Simulation summary

rev-vdW-DF2 run on CH3CH_ads on rhodium (100) finished: nearest-neighbour C_ads–Rh_surf distance = 2.04 angstrom, nearest-neighbour H_ads–Rh_surf distance = 1.92 angstrom, length of the longest C-H bond within the adsorbed species = 1.24 angstrom, C–C bond distance in the adsorbate = 1.52 angstrom